r2SCAN molecular dynamics predicts that the recoil ejection of SiH2 from the surface of Si(100)-(2×1), with one H on each dimer atom, then modified (added HCl: 0.8 per nm²) (kick along the outward normal to the group SiH2 as a whole, which has 2 Si-Si bonds to the surface and whose Si lies 1.78 Å below the highest atom, 1.18 nm² cell at 0 K, one trajectory after a recoil of 6.438 eV) has a kinetic energy of the SiH2 along the normal (at 8.47 fs) of 5.52 eV, a kinetic energy of the SiH2 along the normal (at 18.21 fs) of 3.71 eV, a kinetic energy of the SiH2 along the normal (at 29.14 fs) of 2.10 eV, a kinetic energy of the SiH2 along the normal (at 47.27 fs) of 0.61 eV, a kinetic energy of the SiH2 along the normal (at 87.03 fs) of 0.10 eV and a kinetic energy of the SiH2 along the normal (at 157.49 fs) of 0.10 eV.